{"formula": "Ba5Ta2O10", "sg": "C2, monoclinic", "case": "compare: mixture", "xc": "RPBE", "GGA-RPBE atomic volume [Å3/atom]": 18.50, "RPBE formation energy [eV/atom]": -2.722}